DFT results

self-trapped holes (a peroxide at charge +2) in amorphous In-Ga-Zn oxide (In:Ga:Zn = 1:1:2) / HSE06 (remark: a learned potential made the glass; not checked against measurements, and a related check on crystals missed) / standard deviation over sites at the top of the valence band of the transition level above valence band (+2/0): 0.13 eV